Computed values

With DFT (r2SCAN), we obtain for a (111) slab of Ba2Ti3O8 (space group Pmmn, no. 59) a surface energy of 1.2 J/m².
Calculations on trirutile-type LiNbMoO6 with r²SCAN+rVV10 yield a magnetic moment of 0.0 μB per atom.
Calculations on La4Ir11 (space group P-3m1, no. 164) with r²SCAN+rVV10 yield a magnetic moment of 0.0 μB per atom.
Calculations on Al2VO4 (space group P4_122, no. 91) with r²SCAN+U yield a largest atomic moment of 2.13 μB, a magnetisation of 0.00 T and a lead of parallel spins over the best other order of -237 meV per magnetic atom.
With DFT (PBEsol), we obtain for ordered K0.5Li0.5YGeS3 (space group P2_1/m, no. 11) a bulk modulus of 21 GPa.
Calculations on a (110) slab of Ni4CuGa3 (space group Im-3m, no. 229) with the study of adsorption in HSE06+D4 (starting from r²SCAN's structures) yield an adsorption energy of H by HSE06+D4 of -0.72 eV, an adsorption energy of CH3 by HSE06+D4 of 0.44 eV and an adsorption energy of H less that of CH3 by HSE06+D4 of -1.15 eV.
Calculations on a (010) slab of ScGe4 (space group Cmcm, no. 63) with DFT (r2SCAN) yield a work function of 4.5 eV.
Calculations on a (001) slab of Al4Sn3Ta3S20 (space group P1, no. 1) with DFT (r2SCAN) yield a surface energy of 0.0 J/m².
Experimentally, Tb2O3 (Ia-3) has a band gap of 3.8 eV. Calculations on Tb2O3 (space group C2/m) with hybrid DFT (HSE06) (remark: 4f levels left out) yield a theoretical band gap of 5.5 eV.
Calculations on MgSeO4 (space group Cmcm) with DFT (r2SCAN) yield a magnetic moment of 0.0 μB per atom.
Calculations on a (01-12) slab of Zr15WO9N16 (space group R3, no. 146) with DFT (PBEsol) (remark: may be polar) yield a surface energy of 2.0 J/m².
Calculations on YGeTe3 (space group P2_1/c, no. 14) with DFT (r2SCAN) yield an energy of the cheapest swap of two unlike atoms of 1.74 eV.
Calculations on a (010) slab of BaSc2Te4 (space group P2/m, no. 10) with DFT (r2SCAN) yield a surface energy of 0.4 J/m².
Calculations on tin selenohypodiphosphate (space group R-3, no. 148) with DFT (r2SCAN) yield a magnetic moment of 0.0 μB per atom.
Calculations on a (001) slab of Ca2Ta2C3 (space group C2/m, no. 12) with DFT (r2SCAN) yield a surface energy of 0.9 J/m².
Calculations on CuNbO3 (space group P-1) with r²SCAN+U yield a density of 5.02 g/cm³ and an energy above competing phases of 19 meV/atom.